DFT-HSE06 predicts that wurtzite cadmium oxide (space group P63mc) has a theoretical energy gap of 1.12 eV. Experimentally, CdO (rock-salt, Fm-3m) has a band gap of 0.8 eV (298 K, indirect).